Calculated properties

K4HgAs2 [R-3m] was studied in r2SCAN+rVV10, where its mean electron effective mass equals 0.28 m_e. Within DFT-r2SCAN, tetragonal Fr2NiH4 [#136] is found to have a calculated least direct gap of 2.00 eV, a calculated band gap with spin-orbit coupling of 1.98 eV and a calculated least direct gap with spin-orbit coupling of 1.98 eV. tetragonal Ba3P2 [#122] was studied in r2SCAN+rVV10, where its bulk modulus equals 31 GPa. Within r2SCAN + SOC, alpha-KrF2 is found to have a valence spin splitting of 0.00 meV, a valence spin splitting coefficient α of 0.00 eV Å, a conduction spin splitting of 0.00 meV and a conduction spin splitting coefficient α of 0.00 eV Å. monoclinic KNaCeSe3 [#11] was studied in r2SCAN+rVV10, where its formation energy equals -1.7 eV/atom. Within DFT-r2SCAN, orthorhombic Ti3AgZn4 [#47] is found to have a nearest neighbours (Ag–Zn) of 2.68 Å and a nearest neighbours (Ti–Zn) of 2.68 Å. Within DFT-r2SCAN, cubic CuGa2 [#225] is found to have a mean Bader basin volume (Cu) of 14.8 Å³ and a mean Bader basin volume (Ga) of 16.4 Å³. Within r2SCAN+rVV10, CsScInTe3 [P21/m] is found to have a volume of 37 Å³/atom. C15H14BrN [Cc] was studied in r2SCAN+rVV10, where its energy above hull equals 206 meV/atom, its cohesive energy equals 5.00 eV/atom and its density equals 1.55 g/cm³. Within r2SCAN+rVV10, monoclinic Ni2VS3 [#11] is found to have a log moment slope with log volume of 3.63 and a hydrostatic bulk modulus of 35.1 GPa. Within DFT-r2SCAN, beta-NaFeO2-type ZnGeN2 is found to have a bulk over shear modulus of 1.79, a longitudinal sound speed of 7.30 km/s, a transverse sound speed of 4.13 km/s, a mean sound speed of 4.59 km/s, a Debye temperature of 609 K and a minimum lattice thermal conductivity of 1.7 W/(m K). Within r2SCAN+rVV10, monoclinic C14H12CuN4O4 [#15] is found to have a gap slope with pressure of 16.1 meV/GPa, a calculated gap slope with log volume of -0.29 eV, a calculated least direct gap slope with log volume of 0.44 eV and a hydrostatic bulk modulus of 18.0 GPa.